Simulation summary

InBC (P-6m2) | rev-vdW-DF2 (remark: doubtful) | N(E) within ~0.2 eV of EF 0.243 states/eV per atom
GaAl2PAs2 (Cm) | PBE+D3 | harmonic mean of the directional hole effective masses 0.223 m₀
ordered HgS0.5Se0.5 (P6_3mc) | DFT (PBEsol) | bulk elastic modulus 55 GPa
LaB12Si (P4/mmm) | DFT (PBEsol) | N(E) within ~0.4 eV of EF 0.140 states/eV per atom
ReMoN2O2 (Pc), at 6 GPa | DFT-LDA | N(E) within ~0.4 eV of EF 0.304 states/eV per atom
K2PdC2 (P-3m1), biaxial ε∥ = -0.75%, (10-10) plane | DFT (PBEsol) (remark: doubtful) | harmonic mean of the directional hole effective masses 0.701 m₀
lanthanum gallate (LaGaO3) (Imma), biaxial ε∥ = +0.75%, (010) plane | DFT (PBEsol) | elastic strain energy 1.286 meV per atom | average of the two in-plane principal stresses (tension taken as positive) 2.318 GPa
germanium carbide (GeC) (P3m1), biaxial ε∥ = -1.5%, (0001) plane | DFT (PBEsol) | volume per atom 11.6 Å³/atom
BST50 (BaSrTi2O6) (Cm) | DFT (PBE) (remark: doubtful: it includes the strain energy of another functional's geometry) | E_form -3.08 eV per atom
molybdenum monocarbide (MoC) (Fm-3m), at the lattice parameters of VC | CHGNet 0.3.0 (machine-learned potential) | bulk elastic modulus 612 GPa
Pb6S3SeTe2 (C2/m), +1% biaxial (100) strain at constant perpendicular cell length | DFT-LDA | computed min. direct gap 0.232 eV
Sn3Hf3P5N3 (P-6) | MACE-MPA-0 (machine-learned potential) | frequency of the lowest Γ-point optical mode (negative values denote imaginary frequencies) -120.8 cm^-1